First-principles data

[DFT-PBEsol] CdMnTe2 (Pmm2, No. 25) (remark: not the ground state; without LO-TO splitting): top optical phonon = 193 cm-1
[PET-MAD-S 1.6 (machine-learned potential)] W2Ru2CuAl3 (P4mm, No. 99) (remark: without LO-TO splitting): top optical phonon = 354 cm-1
[DFT-r2SCAN] CuBiHfS4 (Imma, No. 74) (remark: without LO-TO splitting): top optical phonon = 342 cm-1
[PET-OMat-S (machine-learned potential)] Hf2CrN3 (Immm, No. 71) (remark: without LO-TO splitting): top optical phonon = 577 cm-1
[MACE-MPA-0 (machine-learned potential)] MgSc2HfO6 (R3, No. 146) (remark: without LO-TO splitting): top optical phonon = 650 cm-1
[DFT-PBEsol] zinc orthosilicate (Imma, No. 74) (remark: without LO-TO splitting): top optical phonon = 748 cm-1
[DFT-r2SCAN] ZrRu2Si (Fm-3m, No. 225) (remark: without LO-TO splitting): top optical phonon = 261 cm-1
[DFT-PBEsol] tungstic oxide (P-42_1m, No. 113), biaxial ε∥ = -0.75%, (001) plane (remark: doubtful: the cell's symmetry or starting geometry may have kept it from a lower structure; without LO-TO splitting): top optical phonon = 1033 cm-1
[DFT-r2SCAN] Cs2SrSnTe4 (I-42m, No. 121) (remark: without LO-TO splitting): top optical phonon = 179 cm-1
[PET-OMAD-S (machine-learned potential)] Hf2CSi (P6_3/mmc, No. 194) (remark: without LO-TO splitting): top optical phonon = 588 cm-1
[DFT-r2SCAN] In4GaSb5 (Imm2) (remark: without LO-TO splitting): top optical phonon = 202 cm-1
[AM05] Nb2VMo (Fm-3m) (remark: without LO-TO splitting): top optical phonon = 261 cm-1